Simulation summary

ordered TiTe0.5Se2.5 (Pm) by r2SCAN+D3(BJ) → volume 22.8 Å³/atom
ZnRh3 (I4/mmm) by r2SCAN+rVV10 → volume 13.5 Å³/atom